hexagonal titanium (Ti) [#194], close-packed step edges (alternating A/B) on the (0001) face, unreconstructed, one layer high, from the vicinal (01-14) surface with terraces 5.0 Å wide, mean of two alternating steps | LDA on rescaled PBEsol geometries (remark: such dipoles came out smaller than the few measured ones) | step dipole per period along the edge (positive values lower the work function) 0.315 D